First-principles data

Zr at the (10-13)[1-210] symmetric tilt grain boundary of hcp Ru, 1 solute atom per 0.67 nm²
functional: GGA-PBEsol
remark: the same calculation in r2SCAN missed its lab check
impurity segregation energy from substitutional solution in bulk ruthenium, energetically most favourable site (negative if bound): -1.00 eV